DFT results

Ga₂Pd₇Ca₃ [R3̄m, #166] by r²SCAN => Ga-site Vzz -9.18 ×10²¹ V/m², gallium electric field gradient (EFG) asymmetry parameter 0.00, abs(CQ) for Ga 38.0 MHz, max. NQR freq. (Ga) 19.0 MHz
C₁₂H₁₂Br₂CdN₂O₂ [P1̄, #2] by r2SCAN+rVV10 => O-site Vzz 15.9 ×10²¹ V/m², oxygen electric field gradient (EFG) asymmetry parameter 0.66, abs(CQ) for O 9.84 MHz, max. NQR freq. (O) 2.75 MHz, Br-site Vzz -17.9 ×10²¹ V/m², bromine electric field gradient (EFG) asymmetry parameter 0.45
GaLa₂Ge₃ [Fmmm, #69] by r²SCAN => Ga-site Vzz 3.03 ×10²¹ V/m², gallium electric field gradient (EFG) asymmetry parameter 0.33, abs(CQ) for Ga 12.5 MHz, max. NQR freq. (Ga) 6.38 MHz
ScPbNaF₆ [P3̄1c, #163] by r²SCAN => Na-site Vzz 0.47 ×10²¹ V/m², sodium electric field gradient (EFG) asymmetry parameter 0.00, abs(CQ) for Na 1.19 MHz, max. NQR freq. (Na) 0.597 MHz, Pb-site Vzz -0.43 ×10²¹ V/m², lead electric field gradient (EFG) asymmetry parameter 0.00